Mo8RhGa7O32 (space group Fmm2, No. 42)
functional: r²SCAN+U
shear modulus: 104 GPa
elastic modulus: 271 GPa

Ru4W11 (space group P42/mnm, No. 136)
functional: r2SCAN
shear modulus: 136 GPa
elastic modulus: 357 GPa

body-centered cubic Mo
functional: LDA
shear modulus: 129 GPa
elastic modulus: 337 GPa
experimental value: shear modulus = 125 GPa (polycrystal, 293 K), Young's modulus = 329 GPa (fibre)

PbLiI3 (space group R-3, No. 148)
functional: r2SCAN
shear modulus: 7 GPa
elastic modulus: 17 GPa

ZnNa2Te2 (space group Ibam, No. 72)
functional: r2SCAN
shear modulus: 9 GPa
elastic modulus: 24 GPa

Ti2ScN2 (space group C2/m, No. 12)
functional: r2SCAN
shear modulus: 125 GPa
elastic modulus: 307 GPa

NiSr6Ba2 (space group Fm-3m, No. 225)
functional: PBEsol
shear modulus: 7 GPa
elastic modulus: 19 GPa

ZnLa2BaS5 (space group I4/mcm, No. 140)
functional: r²SCAN+rVV10
shear modulus: 37 GPa
elastic modulus: 93 GPa

Sr3FeTiO7 (space group I4mm)
functional: r2SCAN
shear modulus: 86 GPa
elastic modulus: 215 GPa

TaAgS3 (space group Cmcm, No. 63)
functional: r2SCAN
shear modulus: 39 GPa
elastic modulus: 102 GPa

AuAsI (space group Cmcm)
functional: r²SCAN+rVV10
shear modulus: 9 GPa
elastic modulus: 24 GPa

MgRu2Sb (space group Fm-3m)
functional: r²SCAN+rVV10
shear modulus: 111 GPa
elastic modulus: 279 GPa

La2Ir2Sn (space group C2/c)
functional: r²SCAN+rVV10
shear modulus: 35 GPa
elastic modulus: 95 GPa

In2NbTi3N2 (space group P3m1, No. 156)
functional: LDA
shear modulus: 97 GPa
elastic modulus: 244 GPa

ErCs3Te3 (space group C2/m, No. 12)
functional: r2SCAN
shear modulus: 4 GPa
elastic modulus: 11 GPa

SnGe2Si (space group I-42d, No. 122)
functional: r2SCAN
shear modulus: 49 GPa
elastic modulus: 118 GPa

Sc4As3Se (space group Cmmm, No. 65)
functional: r2SCAN
shear modulus: 63 GPa
elastic modulus: 154 GPa

Cu16Mg8FeSn7Te32 (space group I-42m)
functional: r²SCAN+rVV10
shear modulus: 17 GPa
elastic modulus: 47 GPa

CdAg4Ge2S7 (space group Cc, No. 9)
functional: r²SCAN+rVV10
shear modulus: 14 GPa
elastic modulus: 38 GPa

Cr4Al3GaMg4S16 (space group P2/m, No. 10)
functional: r2SCAN
shear modulus: 38 GPa
elastic modulus: 99 GPa

Ga3Ni4Si (space group Im-3m, No. 229)
functional: r2SCAN
shear modulus: 53 GPa
elastic modulus: 146 GPa

Al9La3Li2 (space group Immm, No. 71)
functional: r2SCAN
shear modulus: 48 GPa
elastic modulus: 114 GPa

Hf2NbB6 (space group P6/mmm)
functional: r2SCAN
shear modulus: 232 GPa
elastic modulus: 541 GPa

Zn4Ba3 (space group Cmcm, No. 63)
functional: r2SCAN
shear modulus: 7 GPa
elastic modulus: 19 GPa

Ni12Y2As7 (space group P-6, No. 174)
functional: r2SCAN
shear modulus: 54 GPa
elastic modulus: 144 GPa

ZnGdCsTe3 (space group Cmcm, No. 63)
functional: r2SCAN
shear modulus: 12 GPa
elastic modulus: 29 GPa

TbSO3Cl (space group Pnma, No. 62)
functional: r²SCAN+rVV10
shear modulus: 20 GPa
elastic modulus: 54 GPa

Mo2Ti4Si5 (space group Ibam, No. 72)
functional: r2SCAN
shear modulus: 124 GPa
elastic modulus: 304 GPa

AlCr8Ta3 (space group P3m1, No. 156)
functional: r2SCAN
shear modulus: 93 GPa
elastic modulus: 246 GPa

NbMgLaSrO6 (space group Pc, No. 7), no spin
functional: r2SCAN
shear modulus: 81.1 GPa
elastic modulus: 206 GPa

PbGe2O6 (space group P-31m, No. 162)
functional: r2SCAN
shear modulus: 98 GPa
elastic modulus: 251 GPa

Al2InAs3 (space group Cc, No. 9)
functional: r2SCAN
shear modulus: 39 GPa
elastic modulus: 99 GPa